Simulation summary

| crystal | symmetry | method | bulk elastic modulus [GPa] |
|---|---|---|---|
| Ti-Ta-Mo-Al compound TiTaMoAl | #216 | DFT-r2SCAN | 182 |
| magnesium thallium gallium nitride (Mg6TlGaN) | #216 | AM05 | 54 |
| Mg-Sc-Os compound Mg3Sc2Os | #123 | DFT-HSE06 | 59 |
| Ti-Pt-Zn compound Ti3PtZn2 | #99 | DFT-r2SCAN | 143 |